Calculated properties

1. monoclinic MoNiIr (space group P2_1/m): r2SCAN meta-GGA nearest neighbours (Ni–Ni) 2.58 Å, nearest neighbours (Mo–Ir) 2.59 Å
2. cubic K4BiTa3O12 (space group Im-3m): r2SCAN meta-GGA nearest neighbours (Ta–O) 1.96 Å, nearest neighbours (Bi–O) 2.07 Å, nearest neighbours (K–O) 2.85 Å
3. orthorhombic Ti3Ni2Pd3 (space group Immm): r2SCAN meta-GGA nearest neighbours (Ti–Ni) 2.49 Å, nearest neighbours (Ni–Pd) 2.67 Å, nearest neighbours (Ti–Pd) 2.67 Å
4. orthorhombic CaYAu2 (space group Amm2): r2SCAN meta-GGA nearest neighbours (Ca–Au) 2.99 Å, nearest neighbours (Au–Au) 3.00 Å, nearest neighbours (Y–Au) 3.05 Å
5. tetragonal Pt4Zn3In (space group I4/mmm): r2SCAN meta-GGA nearest neighbours (Pt–Zn) 2.66 Å, nearest neighbours (Pt–In) 2.78 Å
6. rhombohedral Hf3Mn7Fe2 (space group R-3m): r2SCAN meta-GGA nearest neighbours (Mn–Fe) 2.44 Å, nearest neighbours (Mn–Mn) 2.48 Å, nearest neighbours (Hf–Fe) 2.90 Å, nearest neighbours (Hf–Mn) 2.93 Å
7. orthorhombic K2CdPo2 (space group Ibam): r2SCAN+rVV10 nearest neighbours (Cd–Po) 2.94 Å, nearest neighbours (K–Po) 3.57 Å
8. triclinic W2(HPO4)3(PO4) (space group P1): r2SCAN+U nearest neighbours (H–O) 0.98 Å, nearest neighbours (P–O) 1.48 Å, nearest neighbours (W–O) 1.88 Å
9. orthorhombic C4H8N2O2 (space group Pbca): r2SCAN+rVV10 nearest neighbours (H–N) 1.02 Å, nearest neighbours (C–H) 1.09 Å, nearest neighbours (C–O) 1.24 Å
10. orthorhombic PdAsS (space group Pca2_1): r2SCAN meta-GGA nearest neighbours (As–S) 2.27 Å, nearest neighbours (Pd–S) 2.50 Å
11. rhombohedral Sc3MgFe8 (space group R3m): r2SCAN meta-GGA nearest neighbours (Fe–Fe) 2.47 Å, nearest neighbours (Sc–Fe) 2.91 Å, nearest neighbours (Mg–Fe) 2.92 Å
12. tetragonal ScHfRu2 (space group P4/mmm): r2SCAN meta-GGA nearest neighbours (Hf–Ru) 2.78 Å, nearest neighbours (Sc–Ru) 2.78 Å